| Crystal | Case | Theory | Remark | Normal stress (at 24% strain) [GPa] |
|---|---|---|---|---|
| Σ9 (221)[1-10] symmetric tilt grain boundary in face-centred cubic Cu with Sb replacing Cu at the boundary | one Sb atom per 0.39 nm² of boundary, pulled along its normal at 0 K with the lateral lattice held, 80-site bicrystal 5.1 Å across at its narrowest with boundaries 12 Å apart, strain counted from the clean bicrystal's length, tension positive | PBEsol | not fully relaxed | 9.2 |